First-principles data

Br⁻ binding to [In(H2O)6]³⁺ in water to give [InBr(H2O)5]²⁺ and H2O by LC-ωPBE-D3(BJ)/SMD//B3LYP-D4 with no outer waters (remark: the same calculation in ωB97M-V/SMD missed its lab check; the method's mean absolute error on like measurements is 8.8 log units) → log K for binding at 25 °C 11.8